InAg2Au [#123], Hg_In defect, 1 in 8 by hybrid DFT (HSE06) → substitution energy E_sub 0.28 eV
CuCo3 [#166] by DFT-PBEsol → lowest Γ-point phonon frequency excluding acoustic modes (imaginary reported as negative) 100.1 cm^-1
Bi4GaAl3Cd4Te4 [#160] by hybrid DFT (HSE06) → calculated band gap 0.20 eV
Sn3Se4 [#12] by r2SCAN+D3(BJ)-ATM → density of states within about 0.2 eV of the Fermi energy 0.369 states/eV per atom
NbCo3Ni3Al [Amm2], Ge substituting for Al, 1 in 4 by PBEsol+DMFT → highest long-lived on-site d-electron moment in the paramagnetic (PM) phase 0.485 Bohr magnetons, instantaneous d-shell moment (maximum over sites) 1.738 Bohr magnetons
AuHf [#51] by DFT-PBEsol → calculated band gap 0.00 eV
Pd7In, (100) film, about 8 Å thick by DFT-PBEsol → density of states within about 0.2 eV of the Fermi energy 1.309 states/eV per atom
NiNa2RbO2 [#139] by DFT-PBEsol → volume per atom 16.7 Å³ per atom
perovskite VYO3 [#62], Se_O defect (5-fold site), 1 in 24 by PBEsol+U → net spin magnetic moment per cell 16 Bohr magnetons, maximum spin magnetic moment on a single atom 1.830 Bohr magnetons
NiSr8Ba6(0001) surface [#148], 13.9 Å film by DFT-PBEsol → surface energy per unit area 0.34 J m-2
RhTiP [#189] by hybrid DFT (HSE06) → density of states within about 0.2 eV of the Fermi energy 0.312 states/eV per atom
Bi5Sn2Ba4 [#2], neutral O_i defect, 33-atom cell, from the pure elements by MACE-MPA-0 (machine-learned potential) → formation energy -3.37 eV
MoTa2Ti6(11-20) surface [#147], 15.7 Å film by DFT-PBEsol → surface energy per unit area 2.21 J m-2
orthorhombic MgSiN2, Re_Mg defect, 25% Re by DFT (r2SCAN) (remark: doubtful: two programs disagree under PBEsol) → maximum spin magnetic moment on a single atom 0.453 Bohr magnetons
SnHgCu2STe3 [#8] by MACE-MPA-0 (machine-learned potential) → volume per atom 28.8 Å³ per atom
AlZnPS, thin film exposing the (11-20) face, about 13 Å thick (on the ordered crystal's own axes) by hybrid DFT (HSE06) → calculated minimum direct band gap 2.830 eV
CuCoRu(10-10) surface [#164], 4.5 Å film by DFT (r2SCAN) → work function Φ 4.61 eV
Ta3Zr2C5 [#139], neutral V_Ta defect (site 1 of 2), 50-atom cell by BEEF-vdW → density of states within about 0.4 eV of the Fermi energy 0.245 states/eV per atom
GaSc [#63] by PET-MAD-S 1.6 (machine-learned potential) → formation energy -0.71 eV per atom
LiNbO3-type SnZnO3, Ta_Zn defect, 1 in 8 by hybrid DFT (HSE06) (remark: doubtful: it includes the strain energy of another functional's geometry) → substitution energy E_sub 0.23 eV
GaYI4 [#12], free-standing 2D crystal, 1 layer by HISS → ionisation energy 6.03 eV
SnHgAg2Se2Te2 [#42], Bi_Sn defect, 1 in 4 by r2SCAN+SOC → density of states within about 0.4 eV of the Fermi energy 0.264 states/eV per atom
Ag2KPSe4(100) surface [#121], 3.4 Å film by HISS → electron affinity 2.98 eV
CuNb2C MAX phase(11-20) surface, 7.8 Å film by N12 → work function Φ 2.97 eV